Computed values

crystal; space group; system; functional; formation enthalpy [eV atom⁻¹]; measured
Cu2O3; R-3c; -; r²SCAN+rVV10; -0.61; -
Mg3NiSb; P2, no. 3; -; r²SCAN+rVV10; -0.21; -
CoC4; P-3m1, no. 164; -; r²SCAN+rVV10; 0.30; -
LaAg2InO4; P-3, no. 147; without spin polarization; r2SCAN meta-GGA; -1.76; -
GeTe; R3m, no. 160; -; vdW-DF-cx; -0.02; GeTe (trigonal, R3m): formation enthalpy -48.5 kJ/mol (298 K)
Ca3Hf2Ge; Fd-3m; -; r2SCAN meta-GGA; 0.02; -
FeWO4Cl; P4/nmm, no. 129; -; r²SCAN+U+rVV10; -1.81; -
CrIr2; P4/mmm; no spin; r2SCAN meta-GGA; -0.08; -
HfB4C2; I4/mmm, no. 139; -; r2SCAN meta-GGA; 0.18; -
Cu2Co3O4; Pca21, no. 29; -; r²SCAN+U; -0.97; -
TaRh3Ge3; Pnma, no. 62; -; r2SCAN meta-GGA; -0.52; -
CoPd2ZrO6; P-1, no. 2; -; r²SCAN+U; -1.70; -